First-principles data

R3m InGaZnO4 with 11.1% of the Ga atoms replaced by As (1.4×10²¹ cm⁻³), crystalline, separate Ga and Zn layers, periodic dopants (q = 0, site sym. m), undoped r2SCAN cell, w/o SOC / r²SCAN (remark: not checked against measurements; another form is close in energy, and other methods may prefer it; the conduction band edge is ill-defined) / shift on doping of the lowest level into which the conduction band edge splits -0.981 eV / spectral weight of the lowest level into which the conduction band edge splits 47 % / shift on doping of the second-lowest level into which the conduction band edge splits 0.651 eV / spectral weight of the second-lowest level into which the conduction band edge splits 52 %
a shorted capacitor of tetragonal (P4mm) BaTiO3 (001) between Al(001) electrodes, 16 cation planes thick, ending in TiO2 below and BaO above, fcc Al strained to fit the film, started as one domain, polarized away from the top interface / RPBE on r2SCAN+rVV10 geometries (remark: the same calculation in HSE06 missed its lab check; an electrode reconstructed; carriers spilled into the film in r2SCAN+rVV10, so barriers and fields reflect a pinned band edge, not the interface) / electron barrier (interface that the polarization points away from) -0.42 eV / electron barrier (interface that the polarization points toward) -0.14 eV / hole barrier (interface that the polarization points away from) 2.32 eV / hole barrier (interface that the polarization points toward) 2.03 eV
Y on Ru's site in amorphous Ru80P20, mean over sites / PBEsol on r2SCAN geometries (remark: not checked against measurements; a learned potential made the glass; only 1 site gave a value; sites were chosen for an easy hop of the host's atom) / binding energy to a neighbouring Ru vacancy (positive if they attract) 0.56 eV / barrier to hop into a neighbouring Ru vacancy 0.77 eV
the gas-phase silylation HfF4 + SiHCl3 → Hf(SiCl3)F3 + HF / ωB97X-D3(BJ) / activation entropy at 298 K and 1 bar (from separated reactants, singlet path) -149.1 J/(mol K) / zero-point contribution to the activation enthalpy (from separated reactants, singlet path) -1.5 kJ/mol
extra W atom in OSG (SiCOH) in which one quarter of the bridges are CH2, charge state +3, E_F at midgap, averaged over the lowest-energy site of each cell / r2SCAN+rVV10 on r2SCAN geometries (remark: not checked against measurements; the glass is a bond-switching model) / solution energy (against bulk W) 10.84 eV / solution energy (against a free W atom) 2.49 eV
N1 Ta1 (P-6m2, #187), Pd impurity, element-rich limits at μ_i = μ_i(pure element) or where a vacancy formation energy reaches zero, other compounds neglected / RPBE on r2SCAN geometries (remark: the same calculation in r2SCAN missed its lab check; this route is in doubt) / equilibrium activation energy of diffusion by N vacancies, from its most stable site (Ta-rich) 8.52 eV / equilibrium activation energy of diffusion by N vacancies, from its most stable site (N-rich) 14.19 eV
amorphous oxide with a metal composition of In:Ga:Zn = 3:1:2, In atom (bonded to 6 O; 3.34 Å from the defect) at an O vacancy with one H 2.3 Å away (charge -1; as H on metal; the missing O was bonded to 3 In and 1 Ga; the metals nearest to the vacant site are Ga at 1.8 Å, In at 2.1 Å, In at 2.3 Å, In at 2.7 Å and Zn at 3.0 Å) / r²SCAN (remark: such values missed their lab check, which had only other elements; a learned potential made the glass; the structure isn't a minimum in HSE06; it may ionize in a larger cell; metals trap two of the electrons, and in HSE06 such forms are almost never as stable as charge +1) / quadrupole coupling C_Q of ¹¹⁵In -310 MHz / field-gradient asymmetry η 0.25
α-cristobalite SiO2(101) with 4.9 single silanols per nm², reaction O-GaCl2* + H → O-GaCl* + HCl (ligand's removal by a hydrogen atom; following O-H* + GaCl3 → O-GaCl2* + HCl; the grafted Ga is bonded to one O and one OH of the surface), 1.63 nm² cell / HSE06-D3(BJ)//r2SCAN+rVV10 (remark: not checked against measurements) / activation barrier (from the adsorbed state) 0.48 eV / transition-state energy (relative to the separated reactants) 0.43 eV / reverse barrier (from the adsorbed products) 0.80 eV / overall barrier (largest rise from any state to a later one, desorption included) 0.48 eV
ordered Hf0.5Zr0.5O2 (Pc, #7), silver-for-hafnium substitution, M_tot = 2 μ_B at q = +1, M_tot = 1 μ_B at q = 0, metastable state at q = 0 / HISS (remark: the same atoms are lower as another defect; such values missed their lab check) / relaxation energy (charge +1, from the geometry of charge 0) 1.24 eV / Huang Rhys factor (charge +1, from the geometry of charge 0) 35 / effective phonon energy (charge +1, along the +1/0 configuration coordinate) 30 meV / relaxation energy (charge 0, from the geometry of charge +1) 1.37 eV / Huang Rhys factor (charge 0, from the geometry of charge +1) 37 / effective phonon energy (charge 0, along the +1/0 configuration coordinate) 33 meV
theta-Al2O3 (C2/m), N on O's site next to Si on Al's site, charge +1, spin 1/2, on the Al site with 4 O at a mean 1.77 Å and the O site with 3 Al at a mean 1.79 Å, about C1 symmetry, nucleus: O with 3 Al at 1.77 to 1.88 Å, 2.58 Å from the atom with the most spin / r2SCAN on HSE06 geometries (remark: in a test radical the isotropic part was over 25% off the all-electron value) / isotropic ¹⁷O hyperfine coupling a -25.4 MHz / axial ¹⁷O hyperfine coupling b (A∥ = a + 2b) -13.1 MHz
gas-phase ligand-exchange reaction TiH2I2 + BH3 → TiH3I + BH2I / collision-limit rate theory on PW6B95-D3(BJ)//ωB97X-D3(BJ) (remark: not checked against measurements; no saddle was found, and the real rate may be far lower; the pair may be trapped as a complex) / log10 of an upper bound on the rate constant in cm³ molecule⁻¹ s⁻¹ (100 °C, high-pressure limit) -26.3 / log10 of an upper bound on the rate constant in cm³ molecule⁻¹ s⁻¹ (200 °C, high-pressure limit) -22.5 / log10 of an upper bound on the rate constant in cm³ molecule⁻¹ s⁻¹ (300 °C, high-pressure limit) -20.0 / log10 of an upper bound on the rate constant in cm³ molecule⁻¹ s⁻¹ (400 °C, high-pressure limit) -18.3
a Si dangling bond (backed by three O) near the interface of SiO2 on Si0.75Ge0.25(001) strained to Si, 3.6 Å into the amorphous SiO2 from interface 2, total charge 0, reaction: Si• + NH3 → Si-NH2 + H / RPBE (remark: one path at one site in one model; the bonds that change differ from those named; an end point may not be fully relaxed; the products have a lower arrangement; not checked against measurements) / energy of the final state relative to the neutral dangling bond alone and NH3 in the gas 0.44 eV
amorphous In2O3, O atom (bonded to 4 In at 2.10 to 2.18 Å), defect-free, quenched sample 6 / r²SCAN (remark: such values missed their lab check; a learned potential made the glass) / quadrupole coupling C_Q of ¹⁷O 2.21 MHz / field-gradient asymmetry η 0.75
B1 MgO, niobium-for-magnesium substitution, total magnetic moment 2 μB for q = +1 and 3 μB for q = 0 / r²SCAN (remark: this method missed its lab check) / transition level above valence band (+1/0) 3.87 eV / transition level below conduction band (+1/0) 1.83 eV
CuAl2 (I4/mcm), dissolved Y, rich limits set by the pure elements or spontaneous vacancies, ignoring other compounds / RPBE on r2SCAN geometries (remark: the same calculation in r2SCAN missed its lab check; this route is in doubt) / equilibrium activation energy of diffusion by Al vacancies, from its most stable site (Cu-rich) 1.64 eV / equilibrium activation energy of diffusion by Al vacancies, from its most stable site (Al-rich) 1.86 eV
Ge(100)-(2×1) with coadsorbed OH and H (one pair per dimer, all OH along one edge of the dimer row), gain peak (mostly the O-H stretch of weakly hydrogen-bonded OH bonded to Ge; the higher in wavenumber of 2 such) in the infrared difference spectrum (after less before, reacting groups only, field normal to the surface, 20 cm-1 line width) of the step O-H* + SiMe3(NMe2) → O-SiMe3* + HNMe2, in-plane cell area of 1.3 nm² / r2SCAN+rVV10 (remark: not checked against measurements; the product may have lower forms) / infrared intensity gained (per cell, as that of one line of the same height) 14 km/mol
hydroxylated m-ZrO2(001) with 7.5 bridging OH/nm², band of the bend of OH bonded to two Zr (the 3rd highest in wavenumber of 3 such; 3 modes per cell) at the reacting site before the step O-H* + MoO2Cl2 → O-MoO2Cl* + HCl, in-plane cell area of 1.1 nm² / r2SCAN+rVV10 (remark: not checked against measurements; less sure, as it couples to atoms that were held) / infrared intensity (per cell, field normal to the surface) 81 km/mol
the reaction MoOCl4(g) + 4/3 NH3(g) → Mo(s) + 1/6 N2(g) + NO(g) + 4 HCl(g) / r2SCAN+rVV10//rev-vdW-DF2 (remark: this method missed its lab check, putting depositions too far uphill) / electronic reaction energy 5.48 eV / reaction free energy with each gas at 1 bar (200 °C) 3.22 eV / reaction free energy with each gas at 1 bar (300 °C) 2.84 eV / reaction free energy with each gas at 1 bar (400 °C) 2.46 eV
clean RuAl(110) surface, Ni atom (bonded to 4 C, and to 2 Al and 2 Ru of the surface) of intact adsorbed NiCp2, adsorbed at a surface density of 1.00 × 10¹⁴ per cm² / PBEsol ΔSCF on r2SCAN+rVV10 geometries (remark: its lab check passed, but had no case like this; partly dissociated, with a bond stretched by over 18%; its calibration, in a metal, may not carry over; less sure for a transition metal in a compound) / core-level Ni 2p3/2 binding energy (from the Fermi level, calibrated to one measured line) 852.49 eV
reaction Ni(CH2CHCH2)2(g) + 11 AlH(CH3)2(g) → NiAl3(s) + 2 Al(CH2CHCH2)(CH3)2(g) + 6 Al(CH3)3(g) + 11/2 H2(g) / r2SCAN+rVV10//rev-vdW-DF2 (remark: this method missed its lab check, putting depositions too far uphill) / electronic reaction energy -8.07 eV / reaction free energy with each gas at 1 bar (200 °C) -7.53 eV / reaction free energy with each gas at 1 bar (300 °C) -7.48 eV / reaction free energy with each gas at 1 bar (400 °C) -7.43 eV
reaction Si3H8* → SiH3SiHSiH3* + H* on Si-terminated TaSi2(10-12) precovered with 3.9 N(CH3)2 per nm², in-plane cell area 1.53 nm² / harmonic transition-state theory on r2SCAN+rVV10//rev-vdW-DF2 (remark: the same calculation in rev-vdW-DF2 missed its lab check on clean surfaces' barriers; the surface itself rearranges; the layer rearranges into a higher form than its reference, and a lower one may exist; an adsorbed state may be short-lived; the saddle has no imaginary mode on a rigid slab; the saddle is mainly another motion than the bond's breaking) / log10 of the backward rate constant in s⁻¹ (300 °C, per site at unit coverages) -1.8
adsorbed C2H6 on bare Ta(110), adsorbed as the whole molecule, 0.81 per square nanometre / r2SCAN+rVV10 / net Bader charge on the adsorbate -0.07 e / work function change on adsorption -0.50 eV
Co at the Σ3(112)[1-10] symmetric tilt GB in fcc Rh, dopant on Rh site, 2.83 dopant atoms/nm² / PBEsol + Landauer transport (remark: the same calculation in r2SCAN missed its lab check on pure metals' clean boundaries; the functionals differ widely on the added resistance; what a magnetic solute adds depends strongly on the functional; may not be converged) / specific resistance of one spin channel alone (spin up) 0.835 fΩ m² / specific resistance of one spin channel alone (spin down) 0.866 fΩ m²
amorphous oxide with a metal composition of In:Ga:Zn = 2:3:1, O atom (bonded to 1 In and 2 Ga; 3.19 Å from the defect) at an O vacancy holding two H (charge +2; as one H on metal and a hydroxyl; the missing O was bonded to 2 In and 2 Ga; nearest metals Ga at 1.9 Å, Ga at 2.4 Å, In at 2.5 Å, In at 3.0 Å and In at 3.4 Å) / HSE06 on r2SCAN geometries (remark: such values missed their lab check; a learned potential made the glass) / quadrupole coupling C_Q of ¹⁷O 6.18 MHz